At the DFT (PBEsol) level, AlCoRuNb (space group P4mm) (uniaxial [001] strain of +1%) (remark: without LO-TO splitting) shows an ω_max(Γ) of 372 cm-1.
At the PET-OMat-S (machine-learned potential) level, NiPtSi (space group F-43m) (under 20 GPa pressure) (remark: without LO-TO splitting) shows an ω_max(Γ) of 319 cm-1.
According to DFT (PBE), La16Mn2Al11 (space group P-62m) has a net magnetic moment μ of 0.2 μB per atom.
At the rev-vdW-DF2 level, NiPtSi2 (space group P4mm) (uniaxial [100] strain of +3%) shows an electronic density of states near the Fermi level (within about 0.2 eV) of 0.275 states/eV per atom, a ⟨vF⟩ of 5.467 10⁵ m/s, an elastic strain energy of 2.798 meV atom⁻¹ and a stress along the uniaxial loading direction (positive for tension) of 2.233 GPa.
According to DFT (PBEsol), Mg4SSeTe2 (space group P-42m) (under biaxial strain of +1% in the (001) plane, other dimensions fixed) has a calculated electronic band gap of 1.7 eV.
According to WC, pyrite iridium oxide (remark: doubtful: it includes the strain energy of another functional's geometry) has an energy difference ΔE vs. the rutile-type polymorph of 71.68 meV atom⁻¹.
According to PW91, Al2ZnP2I2 (space group C2) has a hole conductivity effective mass (directional harmonic mean) of 0.752 mₑ.
At the DFT-LDA level, Ti2SSe2Te (space group P3m1) shows an electronic density of states near the Fermi level (within about 0.2 eV) of 0.550 states/eV per atom.
At the DFT-LDA level, Cd2NF (space group P-3m1) shows an electronic density of states near the Fermi level (within about 0.2 eV) of 0.213 states/eV per atom and a ⟨vF⟩ of 2.131 10⁵ m/s.
According to DFT-LDA, Ni2Co2SiGe3 (space group Pm) (-0.8% (001) biaxial strain) has a calculated electronic band gap of 0.0 eV.
At the PET-MAD-S 1.6 (machine-learned potential) level, AlGe2TaO6 (space group Fm-3m) (at 2 GPa) shows an atomic volume of 11 A^3/atom.
At the DFT (PBEsol) level, HgCaOS (space group P63mc) (+1.6% (0001) biaxial strain) shows an elastic strain energy of 3.331 meV atom⁻¹ and an average in-plane stress (tensile positive) of 1.693 GPa.